{"formula": "V3Ir2Ga3", "sg": "P-62m", "xc": "r2SCAN", "number of electrons in occupied 4p states per Ga atom": 2.3, "normalized first moment of the occupied Ga 4p projected density of states about EF [eV]": -3.60}
{"formula": "tetragonal Ca2Au4InGe3", "sg": "P-4m2", "xc": "r2SCAN", "number of electrons in occupied 5d states per Au atom": 9.6, "normalized first moment of the occupied Au 5d projected density of states about EF [eV]": -5.14, "number of electrons in occupied 5s states per In atom": 1.3, "normalized first moment of the occupied In 5s projected density of states about EF [eV]": -5.74, "number of electrons in occupied 5p states per In atom": 2.3, "normalized first moment of the occupied In 5p projected density of states about EF [eV]": -3.62}
{"formula": "monoclinic Na2In2GeSe6", "sg": "Cc", "xc": "r2SCAN+rVV10", "number of electrons in occupied 4p states per Se atom": 4.6, "mean energy of the filled selenium 4p states measured from the valence band edge [eV]": -1.65}
{"formula": "Na2Li8U11W2O44", "sg": "P-1", "xc": "r2SCAN", "number of electrons in occupied 6d states per U atom": 1.7, "mean energy of the filled uranium 6d states measured from the valence band edge [eV]": -3.55, "number of electrons in occupied 5f states per U atom": 2.5, "mean energy of the filled uranium 5f states measured from the valence band edge [eV]": -2.03, "number of electrons in occupied 5d states per W atom": 3.1, "mean energy of the filled tungsten 5d states measured from the valence band edge [eV]": -4.52}
{"formula": "triclinic C12H9ClN2O", "sg": "P-1", "xc": "r2SCAN+rVV10", "number of electrons in occupied 2p states per C atom": 2.7, "mean energy of the filled carbon 2p states measured from the valence band edge [eV]": -5.16, "number of electrons in occupied 1s states per H atom": 0.7, "mean energy of the filled hydrogen 1s states measured from the valence band edge [eV]": -6.27, "number of electrons in occupied 2p states per O atom": 4.7, "mean energy of the filled oxygen 2p states measured from the valence band edge [eV]": -3.18}
{"formula": "Ti3Rh4In", "sg": "Pmma", "xc": "r2SCAN", "number of electrons in occupied 3d states per Ti atom": 2.7, "normalized first moment of the occupied Ti 3d projected density of states about EF [eV]": -2.77, "number of electrons in occupied 4d states per Rh atom": 8.3, "normalized first moment of the occupied Rh 4d projected density of states about EF [eV]": -3.29, "number of electrons in occupied 5s states per In atom": 1.1, "normalized first moment of the occupied In 5s projected density of states about EF [eV]": -7.06}
{"formula": "orthorhombic YbRu2Al10", "sg": "Cmcm", "xc": "r2SCAN", "number of electrons in occupied 5d states per Yb atom": 2.2, "normalized first moment of the occupied Yb 5d projected density of states about EF [eV]": -3.25, "number of electrons in occupied 4f states per Yb atom": 13.7, "normalized first moment of the occupied Yb 4f projected density of states about EF [eV]": -0.37, "number of electrons in occupied 4d states per Ru atom": 7.7, "normalized first moment of the occupied Ru 4d projected density of states about EF [eV]": -2.70}
{"formula": "Rb2Cd3SnP4", "sg": "Cm", "xc": "r2SCAN+rVV10", "number of electrons in occupied 5p states per Sn atom": 2.3, "number of electrons in occupied 3p states per P atom": 4.4, "normalized first moment of the occupied P 3p projected density of states about EF [eV]": -2.28}